Calculated properties

r²SCAN predicts that Cr3Si-type Nb₃Pt has a lattice parameter a of 5.168 angstrom, a crystallographic density Dx of 11.40 g cm⁻³, a mean nearest-neighbour distance of 2.660 angstrom and a mean interatomic distance between niobium and its 14 nearest neighbouring atoms of 3.003 angstrom. When it is measured, a = 5.154 Å (W3O type (cP8), polycrystal, X-ray diffraction) and the density is 11.5 g/cm³. PBEsol gives the point defect Ga_Ni (11-fold site) in dinickel germanide (P6₃/mmc, No. 194) (1-in-24 replacement) a lattice parameter a of 3.993 angstrom, a unit-cell parameter c of 5.041 angstrom, an average of the 11 shortest interatomic distances from the doping site of 2.542 angstrom and a relative variation of the volume per atom of 1.613 %.